First-principles data

Task: estimate the HSE06 hybrid DFT result for the W–S complex (W<sub>Hf</sub>–S<sub>O</sub>) in monoclinic hafnium oxide (space group P2<sub>1</sub>/c) (charge -1, spin 3/2, on the O site with 3 Hf at a mean 2.08 Å, about C1 symmetry, nucleus: O with 3 Hf at 2.04 to 2.11 Å, 3.0 Å from the atom with the most spin).
Answer: net p spin on the atom (in its PAW sphere) 0.016 electrons

Q: What does HSE06 hybrid DFT give for a Co atom occupying a Mg lattice site (Co<sub>Mg</sub>) in magnesium oxide (MgO) (charge -1, spin 1, about Oh symmetry, nucleus: O with 5 Mg at 2.01 to 2.08 Å and 1 Co at 2.21 Å, 2.21 Å from the atom with the most spin, mean of 6 alike)?
A: The net p spin on the atom (in its PAW sphere) is 0.013 electrons.

Q: What does HSE06 hybrid DFT give for Hf on Al's site next to O on N's site in wurtzite AlN (space group P63mc) (charge -1, spin 1/2, about Cs symmetry, nucleus: N with 4 Al at 1.87 to 1.94 Å, 4.12 Å from the atom with the most spin, mean of 2 alike)?
A: The net p spin on the atom (in its PAW sphere) is 0.008 electrons.

Task: estimate the HSE06 hybrid DFT result for the Y–N complex (Y<sub>Zr</sub>–N<sub>O</sub>) in m-zirconia (charge -1, spin 1/2, on the O site with 4 Zr at a mean 2.21 Å, about C1 symmetry, nucleus: O with 2 Zr at 2.01 to 2.10 Å and 1 Y at 2.18 Å, 2.68 Å from the atom with the most spin) (remark: this charge is never the stable one).
Answer: net p spin on the atom (in its PAW sphere) 0.023 electrons

Task: estimate the HSE06 hybrid DFT result for the Mn–F complex (Mn<sub>Ga</sub>–F<sub>N</sub>) in gallium nitride (GaN) (charge +1, spin 5/2, about Cs symmetry, nucleus: N with 3 Ga at 1.90 to 1.92 Å and 1 Mn at 2.03 Å, 2.03 Å from the atom with the most spin).
Answer: net p spin on the atom (in its PAW sphere) 0.013 electrons

Q: What does HSE06 hybrid DFT give for the N–N complex (N<sub>O</sub>–N<sub>O</sub>) in HZO (HfZrO<sub>4</sub>) (space group Pc) (polar orthorhombic phase, Hf and Zr in alternate (001) planes, charge +3, spin 1/2, on the O site with 2 Hf and 1 Zr at a mean 2.11 Å and the O site with 2 Hf and 2 Zr at a mean 2.19 Å, about C1 symmetry, nucleus: O with 2 Hf at 2.04 to 2.15 Å and 1 Zr at 2.18 Å, 2.61 Å from the atom with the most spin)?
A: The net p spin on the atom (in its PAW sphere) is 0.019 electrons.

Task: estimate the HSE06 hybrid DFT result for the H–Mg complex (H<sub>i</sub>–Mg<sub>Ti</sub>) in rutile titanium dioxide (space group P4<sub>2</sub>/mnm) (charge 0, spin 1/2, about C1 symmetry, nucleus: O with 3 Ti at 1.93 to 1.98 Å, 2.69 Å from the atom with the most spin) (remark: this charge is never the stable one).
Answer: net p spin on the atom (in its PAW sphere) 0.019 electrons

Task: estimate the HSE06 hybrid DFT result for the P–P complex (P<sub>Si</sub>–P<sub>Si</sub>) in sinoite (disilicon dinitride oxide) (charge +1, spin 1/2, about C1 symmetry, nucleus: N with 1 P at 1.67 Å and 2 Si at 1.75 to 1.76 Å, 1.67 Å from the atom with the most spin) (remark: this charge is never the stable one).
Answer: net p spin on the atom (in its PAW sphere) 0.052 electrons

Task: estimate the HSE06 hybrid DFT result for a Cu atom occupying a Hf lattice site (Cu<sub>Hf</sub>) in zircon-type hafnium silicate (charge -1, spin 1, about C2v symmetry, nucleus: O with 1 Si at 1.62 Å, 1 Cu at 2.18 Å and 1 Hf at 2.19 Å, 2.18 Å from the atom with the most spin, mean of 2 alike).
Answer: net p spin on the atom (in its PAW sphere) 0.054 electrons

Task: estimate the HSE06 hybrid DFT result for the vacancy–Li complex (v<sub>O</sub>–Li<sub>Ga</sub>) in monoclinic gallium oxide (charge -1, spin 1/2, on the O site with 3 Ga at a mean 1.91 Å and the Ga site with 6 O at a mean 2.00 Å, about C1 symmetry, nucleus: O with 3 Ga at 1.83 to 1.95 Å, 3.26 Å from the atom with the most spin) (remark: this charge is never the stable one).
Answer: net p spin on the atom (in its PAW sphere) 0.010 electrons

Task: estimate the HSE06 hybrid DFT result for an Au atom occupying a Ti lattice site (Au<sub>Ti</sub>) in tetragonal strontium titanate (space group I4/mcm) (charge 0, spin 1/2, about C1 symmetry, nucleus: O with 1 Ti at 1.87 Å, 1 Au at 2.14 Å and 3 Sr at 2.54 to 2.89 Å, 2.14 Å from the atom with the most spin) (remark: this charge is never the stable one; some of the distortion may be the host's own).
Answer: net p spin on the atom (in its PAW sphere) 0.177 electrons

Task: estimate the HSE06 hybrid DFT result for a Rh atom occupying a Si lattice site (Rh<sub>Si</sub>) in beta-silicon nitride (charge 0, spin 1/2, about Cs symmetry, nucleus: N with 2 Si at 1.71 to 1.72 Å and 1 Rh at 1.84 Å, 1.84 Å from the atom with the most spin).
Answer: net p spin on the atom (in its PAW sphere) 0.050 electrons

Task: estimate the HSE06 hybrid DFT result for the S–N complex (S<sub>O</sub>–N<sub>O</sub>) in low quartz (silica) (charge 0, spin 1/2, about C1 symmetry, nucleus: N with 2 Si at 1.68 to 1.69 Å, part of the defect and with the most spin).
Answer: net p spin on the atom (in its PAW sphere) 0.490 electrons

Q: What does HSE06 hybrid DFT give for the N–La complex (N<sub>O</sub>–La<sub>Zr</sub>) in zircon (ZrSiO<sub>4</sub>) (charge +1, spin 1/2, about C1 symmetry, nucleus: O with 1 Si at 1.61 Å, 1 Zr at 2.17 Å and 1 La at 2.29 Å, 4.84 Å from the atom with the most spin) (remark: a lower, rearranged state exists)?
A: The net p spin on the atom (in its PAW sphere) is 0.005 electrons.

Q: What does HSE06 hybrid DFT give for a Cu atom occupying an Y lattice site (Cu<sub>Y</sub>) in cubic yttrium oxide (charge -1, spin 1/2, on the Y site with 6 O at a mean 2.28 Å, about C1 symmetry, nucleus: O with 1 Cu at 2.13 Å and 3 Y at 2.24 to 2.34 Å, 2.13 Å from the atom with the most spin)?
A: The net p spin on the atom (in its PAW sphere) is 0.065 electrons.

Q: What does HSE06 hybrid DFT give for the Zn–Zn complex (Zn<sub>In</sub>–Zn<sub>In</sub>) in c-indium oxide (charge -1, spin 1/2, on the In site with 6 O at a mean 2.18 Å and the In site with 6 O at a mean 2.19 Å, about C1 symmetry, nucleus: O with 1 Zn at 2.07 Å and 2 In at 2.25 Å, with the most spin) (remark: this charge is never the stable one)?
A: The net p spin on the atom (in its PAW sphere) is 0.610 electrons.